First-principles data

triclinic Y₂TiO₅(O₂) (P1̄, triclinic) by r2SCAN+rVV10 -> formation energy -3.02 eV atom⁻¹
orthorhombic Ga₂AlAs₃ (Imm2, orthorhombic) by DFT-r2SCAN -> mass density 4.75 g/cm³, formation energy with respect to competing phases 3 meV atom⁻¹, E_coh per atom 3.49 eV atom⁻¹
triclinic TaRh₃Ge₃ (P1, triclinic) by DFT-r2SCAN -> mass density 10.36 g/cm³, formation energy with respect to competing phases 76 meV atom⁻¹, E_coh per atom 5.64 eV atom⁻¹, electronic DOS g(EF) 0.23 per eV per atom
monoclinic Cu₂MoO₆ (C2, monoclinic) by DFT-r2SCAN -> max. atomic moment 0.62 μ_B, magnetic polarization J 0.00 T, energy gain of the FM state over the most stable alternative spin configuration -5 meV per magnetic atom
HfW2O6 (P21/c) by DFT-r2SCAN -> formation energy -2.61 eV atom⁻¹
monoclinic Cu₃ZrO₄ (P2₁/c, monoclinic) by DFT-r2SCAN -> atomic volume 11.8 A^3/atom
V9InSn2 (P-3c1) by DFT-PBEsol -> modulus of rigidity 15 GPa, elastic modulus (E) 44 GPa
rhombohedral K₄Ag₃SnF₁₄ (R3̄m, rhombohedral) by DFT-r2SCAN -> bulk modulus 37 GPa
hexagonal Mg₂BeO₃ (P6̄2m, hexagonal) by DFT-r2SCAN -> formation energy -2.69 eV atom⁻¹
Zr3CO4 (R-3m) by r2SCAN+rVV10 -> atomic volume 11.6 A^3/atom
Al3B (P2/m) by DFT-r2SCAN -> calculated band gap Eg 0.00 eV
tetragonal LiCo₂MoN₄ (I4̄2m, tetragonal), double counting: fixed, bands: r2scan, kelvin: 600 by r2SCAN+DMFT at 600 K with a fixed double counting, paramagnetic -> DMFT gap in the paramagnetic phase 0.0 eV, largest long-lived local moment along one axis in paramagnetic DMFT 0.68 μ_B, largest DMFT instantaneous on-site magnetic moment (z component) 1.73 μ_B
monoclinic YHf₃N₅ (Cm, monoclinic) by DFT-r2SCAN -> atomic volume 14.5 A^3/atom
trigonal NiGaTe₂ (P3m1, trigonal) by r2SCAN+rVV10 -> atomic volume 24.9 A^3/atom
CaY5Ni2N6 (P4mm), double counting: fixed, bands: pbesol, kelvin: 600 by PBEsol+DMFT at 600 K with a fixed double counting -> relative DMFT spectral weight of the magnetic ions at the poorer gap edge (taken as 0 for no gap or a gap set by a wide band) 0.00 %
TaNb3Mn8Sn4 (Pm-3m) by DFT-PBEsol -> net magnetic moment μ 0.24 μ_B/atom